First-principles data

isolated H⁰–Ru⁰ atom pair, most stable electronic state found within the spin-unrestricted approach; scalar-relativistic r2SCAN; net number of unpaired spins (0.6 Å apart) 3; net number of unpaired spins (0.7 Å apart) 3; net number of unpaired spins (0.8 Å apart) 3; net number of unpaired spins (0.9 Å apart) 3; net number of unpaired spins (1 Å apart) 3; net number of unpaired spins (1.1 Å apart) 3
isolated Li⁰–Na⁰ atom pair, most stable electronic state found within the spin-unrestricted approach; scalar-relativistic r2SCAN; net number of unpaired spins (0.25 Å apart) 2; net number of unpaired spins (0.3 Å apart) 2; net number of unpaired spins (0.35 Å apart) 2; net number of unpaired spins (0.4 Å apart) 2; net number of unpaired spins (0.45 Å apart) 0.00; net number of unpaired spins (0.5 Å apart) 0.00